{"formula": "monoclinic ReIrSi₂", "sg": "P2₁", "xc": "DFT (r2SCAN)", "heat of formation [eV per atom]": -0.4}
{"formula": "monoclinic TlGeCl₃", "sg": "P2₁/m", "xc": "r²SCAN+rVV10", "total magnetic moment per atom [Bohr magnetons per atom]": 0.0}
{"formula": "CdTaS2", "sg": "P-6m2", "xc": "rev-vdW-DF2", "heat of formation [eV per atom]": -0.9}
{"formula": "Bi2GeTe3", "sg": "P4/mmm", "xc": "r²SCAN+D4", "V/N [Å³ per atom]": 32}
{"formula": "orthorhombic Li₂IrPt", "sg": "Pmm2", "xc": "r²SCAN+rVV10", "maximum magnetic moment on an individual atom [μB]": 0.20, "saturation magnetization [T]": 0.00, "abs(P(E_F)) [%]": 0.0, "FM stabilisation energy against the most favourable competing order [meV per magnetic atom]": -1.1}
{"formula": "rhombohedral RbSbF₆", "sg": "R3̄", "xc": "G0W0 with spin-orbit coupling", "computed bandgap energy [eV]": 10.5}
{"formula": "Cs2TlI3", "sg": "P-3m1", "xc": "DFT (r2SCAN)", "total magnetic moment per atom [Bohr magnetons per atom]": 0.0}
{"formula": "monoclinic SiICl", "sg": "P2₁/m", "xc": "r²SCAN+rVV10", "heat of formation [eV per atom]": -0.7}
{"formula": "SrHCl", "sg": "P4/nmm", "xc": "the Bethe-Salpeter equation (on r²SCAN's bands)", "BSE binding energy of the lowest singlet exciton [eV]": 0.534, "energy of the first bright exciton relative to the lowest singlet exciton [meV]": 0.000, "E(first non-dark singlet) − E(S_1) [meV]": 0.000, "total oscillator strength per unit volume of the lowest-energy bright exciton [per nm³]": 0.82, "polarization-maximized oscillator strength of the lowest bright excitonic transition [per nm³]": 2.5, "singlet–triplet exchange splitting of the lowest exciton [meV]": 402.8}
{"formula": "tetragonal BaAg₂As₄", "sg": "I4/mmm", "xc": "hybrid DFT (HSE06)", "computed bandgap energy [eV]": 0.0}
{"formula": "CuBe2BS4", "sg": "P-421m", "xc": "DFT (r2SCAN)", "total magnetic moment per atom [Bohr magnetons per atom]": 0.0}
{"formula": "cubic GaF₃", "sg": "Fd3̄m", "xc": "DFT (r2SCAN)", "heat of formation [eV per atom]": -2.9, "measured": "GaF3 (R-3c): formation enthalpy = -278 kcal/mol (single crystal, 298 K)"}
{"formula": "CaAu2Zn3", "sg": "P6/mmm", "xc": "DFT (r2SCAN)", "V/N [Å³ per atom]": 18}
{"formula": "cubic HfRe", "sg": "Pm3̄m", "xc": "r²SCAN, from the optical spectrum", "plasma frequency of the Drude term [eV]": 7.61}
{"formula": "cubic NaCaAlH₆", "sg": "F4̄3m", "xc": "DFT (r2SCAN)", "crystal density [g/cm³]": 1.75, "cohesive energy [eV per atom]": 2.65}
{"formula": "Th3Si4H2", "sg": "P-62m", "xc": "DFT (r2SCAN)", "crystal density [g/cm³]": 7.59, "energy above the convex hull of competing phases [meV/atom]": -13, "cohesive energy [eV per atom]": 5.26, "N(E_F) [per eV per atom]": 0.04}